Computed values

Σ61 (650)[001] symmetric tilt grain boundary in fcc Ir / LAK + Landauer transport (remark: the same calculation in r2SCAN missed its lab check) / specific resistance: 0.255 fΩ m² / mean electron reflection probability: 33.7 % / Landauer conductance per area: 1.321 ×10¹⁵ S/m²
the Σ51 (1 1 10)[1-10] symmetric tilt grain boundary in bcc W / PBEsol + SOC + Landauer transport (remark: the same calculation in r2SCAN missed its lab check) / specific resistance: 1.09 fΩ m² / mean electron reflection probability: 47.0 % / Landauer conductance per area: 0.4316 ×10¹⁵ S/m²
6.9 H atoms/nm² at the interface between CsCl-type NiAl(110) and CsCl-type NiAl(110), bottom layer named first, in-plane close-packed directions parallel / r²SCAN + Landauer transport (remark: this method missed its lab check on sharp joins of pure metals; an idealized interface; a lower structure may exist) / specific resistance: 0.404 fΩ m² / mean electron reflection probability: 29.3 % / Landauer conductance per area: 0.7257 ×10¹⁵ S/m²
asymmetric 21.8° grain boundary (1 -5 3)/(1 -17 5) (Σ21) in CsCl-type RuAl / PBEsol + Landauer transport (remark: the same calculation in r2SCAN missed its lab check on pure metals' clean boundaries; a lower structure may exist; a form of nearly equal energy has another resistance) / specific resistance: 1.32 fΩ m² / mean electron reflection probability (incident from the (1 -5 3) grain): 64.4 % / mean electron reflection probability (incident from the (1 -17 5) grain): 63.0 % / Landauer conductance per area: 0.4825 ×10¹⁵ S/m²
Σ33 (225)[1-10] symmetric tilt grain boundary in fcc Rh / LAK + Landauer transport (remark: the same calculation in r2SCAN missed its lab check; a lower structure may exist) / specific resistance: 0.374 fΩ m² / mean electron reflection probability: 47.0 % / Landauer conductance per area: 1.254 ×10¹⁵ S/m²